Computed values

Within DFT (LDA), hexagonal dilithium peroxide (space group P6_3/mmc) (+1% biaxial strain in the (11-20) plane) is found to have a mean electronic dielectric constant ε∞ of 3.172 and a mean long-wavelength refractive index of 1.781.

Within DFT (r2SCAN), Mg2GaSbN4 (space group Pmn21) is found to have a mean electronic dielectric constant ε∞ of 5.144 and a mean long-wavelength refractive index of 2.268.